* K3CeNp2O9 (Cm, no. 8): r²SCAN enthalpy of formation -2.98 eV atom⁻¹
* La2Co3IrP4 (P-4m2): r²SCAN electronic density of states at the Fermi level N(E_F) 0.47 per eV per atom
* MnSbTe2I (C2/m, no. 12): r2SCAN+rVV10 energy above hull (E_hull) 10 meV atom⁻¹, cohesive energy 2.95 eV atom⁻¹, ρ 5.90 g/cm³, E_form (SOC) -0.399 eV atom⁻¹
* Cd3Al2Si3O12 (Ia-3d): r²SCAN electron density-of-states effective mass 0.37 m_0, effective density of states for electrons at room temperature 5.6e+18 cm⁻³, energy separation to the next conduction band 2.02 eV, effective mass of a hole (m*_h) 12 m_0, density of states effective mass of holes 17 m_0, hole effective density of states (Nv) at room temperature 1.8e+21 cm⁻³
* CaHf7O15 (P1, no. 1): r²SCAN calculated smallest direct gap 4.75 eV, calculated energy gap including spin-orbit interaction 4.72 eV
* MgZrCo2 (P4/mmm): r²SCAN plasma frequency ω_p 3.70 eV, v_F,rms 5.28 ×10⁵ m/s, resistivity–mean free path product (ρλ) 19.3 ×10⁻¹⁶ Ω m², lowest Drude plasma frequency 2.70 eV, maximum plasma frequency 4.11 eV, resistivity–mean free path product along the best axis 15.6 ×10⁻¹⁶ Ω m²
* Y6PtS5 (C2/m, no. 12): r²SCAN modulus of rigidity 52.6 GPa, elastic modulus (E) 131 GPa, Poisson's ratio (μ) 0.24, ρ 5.62 g/cm³, B 84.8 GPa, elastic anisotropy index Aᵁ 0.67
* SrAu2O2 (I41/amd, no. 141): r2SCAN shifted to the HSE06 gap with spin–orbit coupling calculated energy difference ΔE (absorption onset minus band gap) 0.08 eV, photon energy at which the direct absorption coefficient reaches 10 μm⁻¹ 2.72 eV, direct-transition absorption coefficient α(589 nm) 3.2 per μm, ideal solar cell efficiency for a 0.5 μm thick absorber with direct absorption only 24.8 %
* C20H11NO2 (C2/c, no. 15): r2SCAN+rVV10 shifted to the HSE06 gap n at 589 nm along the indicatrix axis 33° from the crystallographic c axis 1.65, index of refraction along b at a wavelength of 589 nm 2.29, index of refraction at 589 nm along a principal axis tilted 33° from a 2.52
* PbCrIO6 (P312): r²SCAN hole effective mass in the ab plane 6.3 m_0, m*_h,∥c 10 m_0
* RbTl2UTe4 (P2/m): r2SCAN+rVV10 max. atomic-sphere spin moment m_s 2.12 μB
* BaMn3Fe3O11 (Cmcm): r2SCAN+U modulus of rigidity 87.5 GPa, elastic modulus (E) 225 GPa, Poisson's ratio (μ) 0.29, ρ 5.52 g/cm³, B 173 GPa, elastic anisotropy index Aᵁ 0.17